- WC-type NbN (P-6m2), r2SCAN structure: r²SCAN ρ₀λ product along a (constant mean free path approximation) 78.2 ×10⁻¹⁶ Ω m², product of bulk resistivity and electron mean free path for current along c, with constant mean free path 118 ×10⁻¹⁶ Ω m², ρ0λ from the directionally averaged conductivity in the constant-mean-free-path approximation 88.1 ×10⁻¹⁶ Ω m²
- C (Fd-3m), under (111)[11-2] shear, all other stress components relaxed: HSE06 on r2SCAN geometries (remark: the same calculation in r2SCAN missed its lab check) estimated ideal shear strength (ISS) at the peak strain from r2SCAN 104.2 GPa
- the gas-phase reaction Rh(CH2CHCHCH2)Cp → RhCp + CH2CHCHCH2: a collision-limit estimate on ωB97M-V//PBE0-D3(BJ) with Lindemann falloff (remark: not checked against measurements; unsure, as CCSD(T) disagrees; the products need a change of spin) lg(k_upper / s⁻¹) at 300 °C, 100 Pa of N2 -7.4
- La interstitial in carbon-doped oxide (SiCOH) with CH3:Si = 2:3, charge state 0, averaged over the lowest-energy site in each cell: r²SCAN (remark: not checked against measurements; the glass is a bond-switching model) solution energy relative to bulk La 0.90 eV, incorporation energy relative to an isolated La atom -3.03 eV
- electron-induced dipolar dissociation of gaseous NbO2 into O⁻ and NbO⁺: B2GP-PLYP-D3(BJ)//ωB97X-D3(BJ) (remark: not checked against measurements) thermochemical onset at 0 K 12.47 eV
- gas-phase dissociative electron attachment e⁻ + GeH2Me2 → GeH2Me⁻ + CH3: CCSD(T)//ωB97X-D3(BJ) (remark: not checked against measurements) thermochemical onset at 0 K 1.98 eV
- Pd2Al3 (P-3m1), random distribution of Pd on the Al sublattice, Al-site fraction 10%, overall site fraction 6.0/100: r2SCAN on PBEsol geometries estimated relative weight of Al states in the Fermi-level PDOS 18 %, estimated relative weight of Pd states in the Fermi-level PDOS 82 %
- the reaction Ni(EtCp)2* → Ni(cyclo[C(CHCH3)CHCHCHCH])(EtCp)* + H* on Ni-terminated δ-Ni2Si(100) (axes b < a < c): rev-vdW-DF2 (remark: this method puts whole depositions too far uphill) reaction energy relative to isolated adsorbed species, without coadsorbate interactions -2.40 eV
- bilayer α-In2Se3 with AcBbA BcCaB stacking (tetrahedral sides facing each other), planes listed from the bottom, A/B/C for anions, doped via symmetric top and back gates, Fermi-Dirac smearing of 300 K, coordinates frozen, lower vacuum potential subtracted from upper, both extrapolated to halfway between the outermost atoms: LDA (remark: the same calculation in r2SCAN+rVV10 missed its lab check) step in electrostatic potential with 3×10¹³ excess electrons per cm² -23.5 mV
- scandium-doped tetragonal ZrO2 (space group P42/nmc) with Sc on 6.25% of its cation sites and compensating vacancies on 1.56% of its O sites, epitaxially strained to the (111) plane of the polar phase at +2% biaxial strain, in its own lowest-energy orientation, single Zr30Sc2O63 SQS: r2SCAN+rVV10 (remark: the tetragonal cell is distorted, and is tetragonal only on average) V/N_cation 34.16 Å³, average in-plane stress (positive = tensile, negative = compressive) 2.7 GPa
- amorphous In-Ga-Zn-O (In:Ga:Zn = 1:4:1), O atom (bonded to 3 Ga; 3.16 Å from the defect) at an O vacancy holding two H (charge 0; as two H on metals; the missing O was bonded to 1 In and 2 Ga; nearest metals Ga at 2.1 Å, Ga at 2.4 Å, In at 2.5 Å, Ga at 2.9 Å and Ga at 3.3 Å): r²SCAN (remark: not checked against measurements; a learned potential made the glass; with the core hole its sign may differ) O 1s binding energy shift without final-state effects, relative to the O average in the defect-free film -0.30 eV, initial-state chemical shift of the O 1s XPS binding energy from the same atom's defect-free value 0.05 eV
- amorphous In-Ga-Zn-O (In:Ga:Zn = 1:1:2), Ga atom (with a share of the trapped electrons; neighbours O at 1.85, 1.85 and 1.87 Å; nearest metal In at 2.56 Å; 2.82 Å from the defect) at interstitial H (charge -1; as a hydroxyl; nearest metals Ga at 2.5 Å, In at 2.7 Å, Ga at 2.8 Å, In at 3.0 Å and Zn at 3.1 Å): r2SCAN ΔSCF (remark: not checked against measurements; a learned potential made the glass; the structure isn't a minimum in HSE06; metals trap two of the electrons, and in HSE06 such forms are almost never as stable as charge +1; includes a lasting rearrangement of the glass; without the cell's charged background, about 0.2 eV higher per unit of positive charge) EB(Ga 2p) − ⟨EB(Ga 2p, defect-free film)⟩ -0.50 eV
- the gas-phase dissociative electron attachment e⁻ + TeH(tBu) → Te(tBu)⁻ + H: r2SCAN-D4//ωB97X-D3(BJ) (remark: not checked against measurements) thermochemical onset at 0 K 0.93 eV
- SiO2 (amorphous, surface OH: 4.1 nm⁻²), band of the umbrella of CH3 bonded to O (2 modes per cell) at the reacting site after the step O-H* + SiPh(OMe)3 → O-SiPh(OMe)2* + MeOH, 1.5 nm² per periodic cell: rev-vdW-DF2 (remark: such values missed their lab check in r2SCAN+rVV10; one small patch, and a learned potential made the glass; the product may have lower forms) mean harmonic wavenumber weighted by IR intensity 1430 cm⁻¹
- glassy InGaZnO4, O atom (neighbours Ga at 1.89 Å (which has 6 O), In at 2.11 Å (5 O), In at 2.26 Å (4 O); 2.88 Å from the defect) at an O vacancy (charge 0; the missing O was bonded to 2 In and 1 Ga; nearest metals Ga at 1.7 Å, In at 1.9 Å, In at 2.7 Å, In at 3.5 Å and In at 3.6 Å): r²SCAN (remark: such values missed their lab check; a learned potential made the glass) ¹⁷O quadrupolar coupling constant C_Q 4.01 MHz, quadrupolar asymmetry parameter ηQ 0.31
- isolated slab with 8 metal-atom layers built from bulk ferroelectric Pca21 HfO2 in the (011) orientation, polar axis ∥ c, biaxial strain ε = +3%, 1 × (OH⁻ on the +P face, H⁺ on the −P face) added per 39 Å² surface cell: r2SCAN+rVV10 (remark: not checked against measurements) average metal–oxygen bond distance for O bonded to 2 cations at the negatively poled surface 2.07 Å, Bader charge averaged over O atoms bound to 2 cations on the face with negative polarization charge -1.32 e, average metal–oxygen bond distance for O bonded to 3 cations at the negatively poled surface 2.13 Å, Bader charge averaged over O atoms bound to 3 cations on the face with negative polarization charge -1.32 e, avg. OH–cation bond length (CN 2, negative polar face) 2.21 Å, ⟨q_Bader⟩ for OH coordinated by 2 cations on the negative polar face -0.71 e